Mg6Ni (P-1) / r²SCAN / electrons per atom (filled shells, Ni 3d): 9.2 / band centre from the Fermi level (filled shells, Ni 3d): -1.64 eV
Cu2MnV3P6O24 (P1) / r2SCAN+U / electrons per atom (filled shells, P 3p): 1.0 / band centre from the Fermi level (filled shells, P 3p): -7.05 eV / electrons per atom (filled shells, O 2p): 5.0 / band centre from the Fermi level (filled shells, O 2p): -4.86 eV
Zn3Rh4V (Pmmm) / r²SCAN / electrons per atom (filled shells, V 3d): 3.7 / band centre from the Fermi level (filled shells, V 3d): -2.94 eV / electrons per atom (filled shells, Rh 4d): 8.6 / band centre from the Fermi level (filled shells, Rh 4d): -2.62 eV / electrons per atom (filled shells, Zn 3d): 10 / band centre from the Fermi level (filled shells, Zn 3d): -7.00 eV
SrLa2B18 (P4/mmm) / r²SCAN / electrons per atom (filled shells, La 5d): 1.6 / band centre from the Fermi level (filled shells, La 5d): -4.74 eV / electrons per atom (filled shells, La 4f): 0.2 / band centre from the Fermi level (filled shells, La 4f): -2.76 eV / electrons per atom (filled shells, B 2p): 2.4 / band centre from the Fermi level (filled shells, B 2p): -5.56 eV
clinopyroxene FeCaGe2O6 / r2SCAN+U / electrons per atom (filled shells, O 2p): 5.1 / band centre from the valence band top (filled shells, O 2p): -4.68 eV
C14H26N2O10 (P1) / r2SCAN+rVV10 / electrons per atom (filled shells, N 2p): 3.3 / band centre from the valence band top (filled shells, N 2p): -6.81 eV
InScBr4 (C2/m) / r2SCAN+rVV10 / electrons per atom (filled shells, Sc 3d): 1.5 / electrons per atom (filled shells, In 5s): 1.9 / band centre from the valence band top (filled shells, In 5s): -2.47 eV / electrons per atom (filled shells, In 5p): 0.8 / electrons per atom (filled shells, Br 4p): 5.4 / band centre from the valence band top (filled shells, Br 4p): -2.74 eV
CuY2Si3 (Imm2) / r²SCAN / electrons per atom (filled shells, Y 4d): 2.3 / band centre from the Fermi level (filled shells, Y 4d): -2.52 eV / electrons per atom (filled shells, Cu 3d): 9.7 / band centre from the Fermi level (filled shells, Cu 3d): -3.82 eV / electrons per atom (filled shells, Si 3p): 3.0 / band centre from the Fermi level (filled shells, Si 3p): -3.61 eV
Sc2MnRb2S6 (C2/m) / r²SCAN / electrons per atom (filled shells, Rb 4p): 6.0 / band centre from the valence band top (filled shells, Rb 4p): -10.94 eV / electrons per atom (filled shells, Mn 3d): 5.3 / band centre from the valence band top (filled shells, Mn 3d): -3.36 eV / electrons per atom (filled shells, Sc 3d): 1.6 / electrons per atom (filled shells, S 3p): 4.9
C16H9ClF3N3O2 (Pc) / r2SCAN+rVV10 / electrons per atom (filled shells, N 2p): 3.4 / band centre from the valence band top (filled shells, N 2p): -4.63 eV / electrons per atom (filled shells, Cl 3p): 5.1 / band centre from the valence band top (filled shells, Cl 3p): -2.82 eV / electrons per atom (filled shells, F 2p): 5.2 / band centre from the valence band top (filled shells, F 2p): -5.88 eV
PtLa2Si2 (C2/m) / r²SCAN / electrons per atom (filled shells, La 5d): 2.1 / band centre from the Fermi level (filled shells, La 5d): -2.42 eV / electrons per atom (filled shells, La 4f): 0.2 / band centre from the Fermi level (filled shells, La 4f): -1.87 eV / electrons per atom (filled shells, Pt 5d): 8.9 / band centre from the Fermi level (filled shells, Pt 5d): -3.79 eV
Tl3RbF6 (P2_1/c) / r²SCAN / electrons per atom (filled shells, Rb 4p): 5.9 / band centre from the valence band top (filled shells, Rb 4p): -8.13 eV / electrons per atom (filled shells, Tl 6s): 1.4 / band centre from the valence band top (filled shells, Tl 6s): -2.43 eV / electrons per atom (filled shells, Tl 6p): 0.5 / band centre from the valence band top (filled shells, Tl 6p): -2.84 eV
Zr4Mg2Sc (Cmmm) / r²SCAN / electrons per atom (filled shells, Sc 3d): 1.8 / band centre from the Fermi level (filled shells, Sc 3d): -1.03 eV / electrons per atom (filled shells, Zr 4d): 3.2 / band centre from the Fermi level (filled shells, Zr 4d): -1.39 eV
CsRb3Au6S5 (P31m) / r2SCAN+rVV10 / electrons per atom (filled shells, S 3p): 4.8 / band centre from the valence band top (filled shells, S 3p): -2.57 eV
Zr2ON2 (P1) / r²SCAN / electrons per atom (filled shells, Zr 4d): 1.9 / band centre from the valence band top (filled shells, Zr 4d): -3.13 eV / electrons per atom (filled shells, O 2p): 4.9 / band centre from the valence band top (filled shells, O 2p): -3.88 eV / electrons per atom (filled shells, N 2p): 4.2 / band centre from the valence band top (filled shells, N 2p): -2.03 eV
Re7U4Si6 (Im-3m) / r²SCAN / electrons per atom (filled shells, Si 3p): 2.6 / band centre from the Fermi level (filled shells, Si 3p): -3.45 eV